Task: estimate the r2SCAN + spin-orbit coupling result for RbSbSe2 [P-1, no. 2].
Answer: hole-band spin splitting 0.00 meV, valence-band spin-splitting constant 0.00 eV Å, SOC-induced conduction-band spin splitting 0.00 meV and coefficient α of the linear-in-k spin splitting in the conduction band 0.00 eV Å

Task: estimate the r2SCAN result for Hf3Nb2Ir3 [P63/mcm].
Answer: nearest-neighbour spacing d(Nb–Nb) 2.62 Å, dNN(Nb–Ir) 2.76 Å and dNN(Hf–Ir) 2.81 Å

Task: estimate the r2SCAN result for LiBa4Y2Cu5O14 [Fmm2].
Answer: total magnetic moment per atom 0.0 Bohr magnetons per atom

Q: What does r2SCAN give for AlZn2Mg3Y3 [P-62m, no. 189]?
A: The product of resistivity and electron mean free path along the least favourable axis is 26.7 ×10⁻¹⁶ Ω m².